DFT results

Compound & System & Method & Remark & Result \\
\hline
aminated (001)-oriented monoclinic HfO2 with surface densities of 3.8 nm⁻² for bridging NH2 and 3.8 nm⁻² for bridging OH & surface O atom (bonded to 2 Hf, and to B of the adsorbate; 0.2 Å below the adsorbate-free surface's top heavy atom) beside intact adsorbed BCl3, θ = 0.95 nm⁻² & r²SCAN ΔSCF on r²SCAN+rVV10 geometries & its lab check passed, but had no case like this; the surface is metastable, as it has a lower form & BE(O 1s) relative to E_vac of the surface prior to adsorption (single-line experimental calibration) 535.74 eV; oxygen 1s core-electron binding energy shift (ΔCEBE) from the same level in the substrate 1.03 eV; initial-state O 1s chemical shift referenced to the substrate signal 0.45 eV; final-state component of the O 1s CLS (referenced to the substrate line) 0.58 eV \\
trimethylsilylated α-cristobalite SiO2(101) (2.4 OSiMe3/nm², 2.4 OH/nm²) & O atom (in a molecule with no bond to the surface; bonded to C; accepting an H bond from O) of intact adsorbed benzaldehyde, θ = 0.61 nm⁻² & r²SCAN ΔSCF on r²SCAN+rVV10 geometries & its lab check passed, but had no case like this; one of several forms of this termination; at best metastable, as a reacted form is lower & BE(O 1s) relative to E_vac of the surface prior to adsorption (single-line experimental calibration) 537.09 eV; oxygen 1s core-electron binding energy shift (ΔCEBE) from the same level in the substrate -0.17 eV; initial-state O 1s chemical shift referenced to the substrate signal 0.54 eV; final-state component of the O 1s CLS (referenced to the substrate line) -0.71 eV \\
amorphous Ta2O5 surface at a coverage of 4.7 OH per nm² & O atom (bonded to Mo) of intact adsorbed MoO2Cl2, θ = 0.79 nm⁻² & HSE06 ΔSCF on r²SCAN+rVV10 geometries & its lab check passed, but had no case like this; one small patch, and a learned potential made the glass; the surface is metastable, as it has a lower form & BE(O 1s) relative to E_vac of the surface prior to adsorption (single-line experimental calibration) 536.30 eV; oxygen 1s core-electron binding energy shift (ΔCEBE) from the same level in the substrate 0.99 eV \\
clean m-ZrO2(-111) & surface O atom (bonded to H and 2 Zr; donating an H bond to S; 0.1 Å above the adsorbate-free surface's top heavy atom) beside reacted BuSH (split into C4H9S (on Zr) and H (on O)), θ = 0.75 nm⁻² & r²SCAN ΔSCF on r²SCAN+rVV10 geometries & its lab check passed, but had no case like this; other products may be lower & BE(O 1s) relative to E_vac of the surface prior to adsorption (single-line experimental calibration) 536.43 eV; oxygen 1s core-electron binding energy shift (ΔCEBE) from the same level in the substrate 1.28 eV; initial-state O 1s chemical shift referenced to the substrate signal 0.33 eV; final-state component of the O 1s CLS (referenced to the substrate line) 0.95 eV \\
hydroxylated α-Al2O3(0001) termination with 15.3 μ-OH/nm² & O atom (in C4H13AlNO; bonded to H and Al; accepting an H bond from O) of the adsorbed product of the step O-AlH2(NEtMe2)* + H2O → O-AlH(OH)(NEtMe2)* + H2 (earlier: AlH3(NEtMe2) binds at O-H and loses H as H2), θ = 0.73 nm⁻² & r²SCAN ΔSCF on r²SCAN+rVV10 geometries & its lab check passed, but had no case like this; the product may have lower forms & BE(O 1s) relative to E_vac of the surface prior to adsorption (single-line experimental calibration) 534.86 eV; oxygen 1s core-electron binding energy shift (ΔCEBE) from the same level in the substrate 0.62 eV; initial-state O 1s chemical shift referenced to the substrate signal -0.18 eV; final-state component of the O 1s CLS (referenced to the substrate line) 0.80 eV \\
pristine anatase TiO2(101) & O atom (bonded to C; one of 4 alike) of intact adsorbed Mo(CO)6, θ = 0.86 nm⁻² & r²SCAN ΔSCF on r²SCAN+rVV10 geometries & its lab check passed, but had no case like this & BE(O 1s) relative to E_vac of the surface prior to adsorption (single-line experimental calibration) 539.52 eV; oxygen 1s core-electron binding energy shift (ΔCEBE) from the same level in the substrate 3.94 eV; initial-state O 1s chemical shift referenced to the substrate signal 2.69 eV; final-state component of the O 1s CLS (referenced to the substrate line) 1.25 eV \\
hydroxyl-terminated wurtzite ZnO(0001) with bridging OH at a surface density of 5.6 nm⁻² & surface O atom (bonded to H and 2 Zn; 0.2 Å above the adsorbate-free surface's top heavy atom; one of 2 alike) beside the adsorbed product of the step O-H* + AlMe2(OiPr) → O-AlMe(OiPr)* + CH4, θ = 0.92 nm⁻² & HSE06 ΔSCF on r²SCAN+rVV10 geometries & its lab check passed, but had no case like this; the slab has an unscreened polarization field; the slab's own field lowers the top's lines by roughly 0.2 eV against the substrate's; the product may have lower forms & BE(O 1s) relative to E_vac of the surface prior to adsorption (single-line experimental calibration) 534.14 eV; oxygen 1s core-electron binding energy shift (ΔCEBE) from the same level in the substrate 1.03 eV \\
TiN(001)/m-HfO2(010)/TiN(001) stack & O atom (bonded to 1 Al at 1.84 Å and 2 Hf at 2.07 to 2.19 Å; bonded to the added Al; 2.2 Å into the monoclinic HfO2(010) from the electrode's outer plane) at Al on Ti's site (0.4 Å outside the electrode's outer plane) in a stack & PBEsol ΔSCF on r²SCAN geometries & atoms' shifts narrowly missed their lab check; one small model of the interface; the stack has a lower, rebuilt form; the oxide's binding energies are probably too high & O 1s core-electron binding energy (CEBE) from the Fermi level, with one-line calibration to experiment 530.72 eV \\
hydroxyl-covered β-Ga2O3(010) slab with 5.8 terminal and 5.8 bridging OH per nm² of surface & surface O atom (bonded to H and Ga, and to Hf of the adsorbate; 0.1 Å below the adsorbate-free surface's top heavy atom; one of 2 alike) beside reacted Hf(NMe2)4 (turned into C8H26HfN4 (with H2 from the slab, on O)), θ = 0.73 nm⁻² & r²SCAN ΔSCF on r²SCAN+rVV10 geometries & its lab check passed, but had no case like this; other products may be lower & BE(O 1s) relative to E_vac of the surface prior to adsorption (single-line experimental calibration) 537.02 eV; oxygen 1s core-electron binding energy shift (ΔCEBE) from the same level in the substrate 1.28 eV; initial-state O 1s chemical shift referenced to the substrate signal 0.59 eV; final-state component of the O 1s CLS (referenced to the substrate line) 0.69 eV \\
Ge(100)-2×1 surface saturated with H–Ge–Ge–OH dimers, all oriented the same way within a row & O atom (bonded to Mo; accepting an H bond from O; one of 2 alike) of intact adsorbed MoO2Cl2, θ = 0.78 nm⁻² & HSE06 ΔSCF on r²SCAN+rVV10 geometries & its lab check passed, but had no case like this; less sure, as electrons probably drifted into a level that the hole pulls down & BE(O 1s) relative to E_vac of the surface prior to adsorption (single-line experimental calibration) 535.88 eV \\
hydroxylated hexagonal La2O3(0001) surface at a coverage of 10.0 OH nm⁻² & surface O atom (bonded to 3 La, and to In of the adsorbate; 0.8 Å below the adsorbate-free surface's top heavy atom) beside the adsorbed product of the step O-H* + InMe3 → O-InMe2* + CH4, θ = 0.83 nm⁻² & r²SCAN ΔSCF on r²SCAN+rVV10 geometries & its lab check passed, but had no case like this; one of several forms of this termination; the surface is metastable, as it has a lower form; the product may have lower forms; a little less sure, as it converged slowly & BE(O 1s) relative to E_vac of the surface prior to adsorption (single-line experimental calibration) 532.64 eV \\
amorphous Si3N4 with 4.3 NH2 and 4.3 NH per nm² & O atom (in a molecule with no bond to the surface; bonded to H and C; donating an H bond to N) of intact adsorbed iPrOH, coverage 0.86 per nm² & PBEsol ΔSCF on r²SCAN+rVV10 geometries & its lab check passed, but had no case like this; one small patch, and a learned potential made the glass; the surface is metastable, as it has a lower form & BE(O 1s) relative to E_vac of the surface prior to adsorption (single-line experimental calibration) 536.21 eV \\